DFT results

r²SCAN+rVV10 predicts that Nb substituting for Ti in TiNi2Te3 (P21/m) (1 in 4) has a density of states within about 0.4 eV of the Fermi level of 0.735 states/eV per atom.
LDA gives the (001) surface plane of Ni2HfTe3 (C2/m) (film thickness 21.3 Å) a density of states within about 0.2 eV of the Fermi level of 0.885 states/eV per atom.
r²SCAN+D3(BJ) gives niobium-site palladium (Pd(Nb)) (site 2 of 2) in NbSe2 (P6_3/mmc) (1/16 substitution) a lattice constant a of 3.464 Å, a lattice constant c of 25.20 Å, a mean distance from the doped site to its 6 nearest neighbours of 2.645 Å and a change in volume per atom of 0.419 %.
GGA-PBEsol gives the (100) surface plane of CoCeGe3 (I4mm) (film thickness 6.4 Å) a mean distance to the nearest neighbour of 2.429 Å, a distance between the film's outermost nuclei of 4.475 Å and a shortest distance between two atoms of 2.214 Å.
r²SCAN+rVV10 predicts that the (110) surface of Nb2MoNi (P4/mmm) (6.8 Å film) has a density of states within about 0.2 eV of the Fermi level of 0.947 states/eV per atom.
HSE predicts that CuMgAs (Pnma) has a calculated widest gap near the Fermi level of 0.476 eV and a calculated gap between filled and empty levels of 0.476 eV.
HSEsol+SOC gives the (100) surface plane of VAuAg2S4 (I-42m) (film thickness 11.1 Å) (remark: doubtful: this k-mesh is coarse for a metal) an ionization energy of 6.44 eV.
SevenNet-l3i5 (machine-learned potential) gives a neutral Te vacancy in Rb2NaLiTe2 (P-4m2) (24-atom cell, from the pure elements) a defect formation energy of 2.01 eV.